We ran DFT (LDA) on Cu3Te6BrCl2 (P1) (on the lattice of Au3Te6BrCl2) and found that its computed band gap is 0.00 eV.